Calculated properties

| Compound | Symmetry | Theory | Result |
|---|---|---|---|
| Mg8Ir2Pd | Immm | r2SCAN meta-GGA | CIELAB lightness 82; CIE 1976 a* coordinate -1; b* value 7; CIELAB chroma C* 7 |
| AgAuSr4 | P4/mmm, tetragonal | r2SCAN meta-GGA | reflectance at 450 nm 68 %; reflectance at 550 nm 76 %; reflectance at 633 nm 70 %; reflectance at 650 nm 69 % |
| Sc3Ag2C | Cmmm | r2SCAN meta-GGA | compression modulus 91 GPa |
| Ag2S2Se2SnSr | C2, monoclinic | r2SCAN+rVV10 | average QTAIM charge of Ag 0.34 e; average QTAIM charge of Sr 1.59 e; average QTAIM charge of Sn 1.43 e; average QTAIM charge of Se -0.87 e; average QTAIM charge of S -0.98 e |
| Ba3S2Se | C2/c, monoclinic | r2SCAN+rVV10 | m_e* at 4° from [101] 0.43 mₑ; m_e* along b 0.44 mₑ; m_e* at 4° from [10−1] 0.45 mₑ |
| SrZn2GaGe | Imm2 | r2SCAN meta-GGA | partial DOS of Sr 4d states at E_F per eV and Sr atom 0.24; partial DOS of Zn 3d states at E_F per eV and Zn atom 0.008; partial DOS of Ga 4s states at E_F per eV and Ga atom 0.040; partial DOS of Ga 4p states at E_F per eV and Ga atom 0.20; partial DOS of Ge 4s states at E_F per eV and Ge atom 0.014; partial DOS of Ge 4p states at E_F per eV and Ge atom 0.21 |
| AgBa4Pt | P4/mmm, tetragonal | r2SCAN meta-GGA | wavelength of the dip in R(λ) 470 nm; reflectance at the dip 7 % |
| AuPtRhTi | I-4m2, tetragonal | r2SCAN meta-GGA | C11 261 GPa; C12 213 GPa; C13 185 GPa; C33 319 GPa; C44 115 GPa; C66 134 GPa |
| LiV4Ru5 | P4/mmm | r2SCAN meta-GGA | partial DOS of V 3d states at E_F per eV and V atom 1.00; partial DOS of Ru 4d states at E_F per eV and Ru atom 0.37 |
| GaF2 | C2/c | r2SCAN shifted to the HSE06 gap | long-wavelength index of refraction 1.73; high-frequency dielectric constant 2.98; real refractive index (589 nm) 1.77; double refraction at long wavelengths 0.047; birefringence value (Δn) at λ = 589 nm 0.065; V_d 23 |
| C12H12O4 | P21 | HSE06 hybrid DFT | computed lowest direct bandgap 2.81 eV; computed SOC-corrected band gap 2.81 eV |
| O12Rb2TeW3 | P31c, trigonal | r2SCAN meta-GGA | nearest-neighbour W–O distance 1.74 angstrom; nearest-neighbour Te–O distance 1.89 angstrom; nearest-neighbour Rb–O distance 2.91 angstrom |